PET-OMat-S (machine-learned potential) run on TaFeP [Pnma] finished: heat of formation = -0.83 eV per atom
r2SCAN+D3(BJ) run on C16H11IO [P1] (remark: doubtful) finished: CBM effective mass = 4.90 m_e
r²SCAN run on Li3NpO4 [Fmmm] finished: magnetization M = 0.25 μ_B/atom
r2SCAN+rVV10 run on quaternary Heusler CrFeCoGe [F-43m] (remark: without LO-TO splitting) finished: ω_max(Γ) = 277 1/cm
PBEsol run on HfNb3O6 [R-3] finished: atomic volume = 13.7 Å^3/atom
HSE06 run on C5RuSe5 [C2/c] finished: calculated lowest direct bandgap = 1.917 eV, hole conductivity effective mass (directional harmonic mean) = 1.033 m_e
HISS run on UCo4Sn [F-43m], +1.5% uniaxial strain along [111] finished: DOS within ~0.2 eV of EF = 0.473 states/eV per atom, strain energy Es = 2.170 meV atom⁻¹, tension-positive uniaxial stress = 3.449 GPa
MACE-MPA-0 (machine-learned potential) run on MnCu4S5 [I-4] finished: minimum optical phonon frequency ω_min at the Γ point (imaginary modes negative) = 75.58 1/cm
PBEsol run on TaMnAl2 [P4/mmm] (remark: without LO-TO splitting) finished: ω_max(Γ) = 344 1/cm
r²SCAN run on Tl4MnSnF12 [R-3m] finished: hole conductivity effective mass (directional harmonic mean) = 2.144 m_e, largest on-site spin moment = 2.767 μ_B
rSCAN run on TiMn2Al [P4/mmm] (remark: doubtful) finished: DOS within ~0.2 eV of EF = 0.421 states/eV per atom, average band velocity magnitude at EF = 2.908 10⁵ m/s, spin polarization near the Fermi level = -44.25 %, largest on-site spin moment = 2.196 μ_B
r²SCAN run on PbSi6CGe6 [Cm] finished: average Pb-site bond length (4 nearest neighbors) = 2.642 Å
MS0 run on Li3AcSb2 [P-3m1] finished: hole conductivity effective mass (directional harmonic mean) = 0.302 m_e
r²SCAN run on SnSe [I4/m] finished: CBM effective mass = 0.48 m_e
DD-PBE0 run on C10H6Cl6N2O2 [P-1] finished: calculated E_gap = 4.96 eV
LDA run on CSi3 [P-4m2] (remark: doubtful: it includes the strain energy of another functional's geometry) finished: heat of formation = 0.24 eV per atom
MACE-MPA-0 (machine-learned potential) run on FeNi8Cu2 [C2/m] finished: atomic volume = 11.2 Å^3/atom
rVV10 run on W3ZrS6Te2 [Imm2], -2% uniaxial strain along [001] finished: DOS within ~0.4 eV of EF = 0.456 states/eV per atom, strain energy Es = 4.142 meV atom⁻¹, tension-positive uniaxial stress = -3.037 GPa
MACE-MPA-0 (machine-learned potential) run on TiSi [Cmmm], +1.5% uniaxial strain along [001] finished: minimum optical phonon frequency ω_min at the Γ point (imaginary modes negative) = 149.1 1/cm
EAM (force field) run on Pd3CoPtNi5 [Pm], +1.5% biaxial strain in the (001) plane finished: strain energy Es = 3.701 meV atom⁻¹, direction-averaged in-plane stress σip (positive for tension) = 3.026 GPa
PET-OMAD-S (machine-learned potential) run on GaSb [Fm-3m] finished: atomic volume = 23.1 Å^3/atom
r²SCAN run on GeSc2S4 [Cmme] finished: hole conductivity effective mass (directional harmonic mean) = 0.261 m_e
PBEsol run on CuAu-type In0.5Ga0.5P, -1.2% biaxial strain in the (001) plane finished: hole conductivity effective mass (directional harmonic mean) = 0.165 m_e, strain energy Es = 2.366 meV atom⁻¹, direction-averaged in-plane stress σip (positive for tension) = -1.372 GPa
PBEsol run on Ga4Al3N3Sb4 [R3m] finished: calculated E_gap = 0.00 eV